crystal; symmetry; case; theory; remark; result
In2Al3GaSe6; Cm; -; HSE06+D3; -; average volume per atom 27.1 Å³/atom
LaNiCuGa; R3m; -; DFT-PBEsol; -; compression modulus 88 GPa
NiCr₃NbTa; P2/m; -; DFT-r2SCAN; doubtful: the cells may be in different spin or electronic states, so their differences needn't come from the stated change; density of states within about 0.4 eV of the Fermi energy 1.159 states/eV per atom
AlInPt₂Mg₄; P-6m2; -; HSEsol; -; density of states within about 0.2 eV of the Fermi energy 0.285 states/eV per atom
CuSc₃(100); Pnma; 9.2 Å film; r2SCAN+D3(BJ)-ATM; -; E_vac − E_F 2.57 eV
MoW₃S₃Te₅; P1; Sb_S center (site 3 of 3), 1 in 6; GAM; doubtful: it includes the strain energy of another functional's geometry; substitution energy E_sub 1.95 eV
BiBaBO₄; C2/m; -; MACE-MPA-0 (machine-learned potential); -; "Voigt–Reuss–Hill shear modulus 18.04 GPa; Young's modulus (Voigt–Reuss–Hill average) 47.31 GPa; ν (Hill average) 0.311; polycrystalline P-wave velocity 3.267 km/s; shear sound speed (polycrystalline) 1.709 km/s; Θ_D (elastic) 225.1 K"
Sn₂NbS₆; C2/m; -; DFT-r2SCAN; -; density of states within about 0.4 eV of the Fermi energy 0.264 states/eV per atom
BiSbTe3; Pmn21; sheet, 1 layer; TM; -; electron effective mass m* 0.12 mₑ
AlLa₂SrO; P4/mmm; -; DFT-HSE06; -; density of states within about 0.4 eV of the Fermi energy 0.365 states/eV per atom
PbN₃Cl; P2₁/m; V_N⁰ center (site 1 of 3), 40-atom cell; DFT-HSE06; -; "calculated widest DOS gap near the Fermi level E_F 2.667 eV; calculated E_gap (HOMO-LUMO) 0.975 eV; net spin magnetization integrated over the cell 1 Bohr magnetons; maximum spin magnetic moment on a single atom 0.174 Bohr magnetons"
NiMoB₂; P2₁/m; Cᵢ⁰ center, 32-atom cell; DFT-PBEsol; -; density of states within about 0.4 eV of the Fermi energy 0.332 states/eV per atom